DFT results

Within r²SCAN+rVV10, the band of the O-H stretch of hydrogen-bonded OH bonded to Hf and Si (one mode per cell) at the reacting site before the step O-HfCl3* + H2Se → O-HfCl2(SeH)* + HCl (earlier: HfCl4 binds at O-H and loses Cl as HCl) on α-cristobalite SiO2(101) with a single-silanol density of 4.9 nm⁻² (supercell cross-section 1.6 nm²) (remark: not checked against measurements) is found to have an infrared intensity I_⊥ (per cell, field perpendicular to the surface plane) of 0.5 km/mol.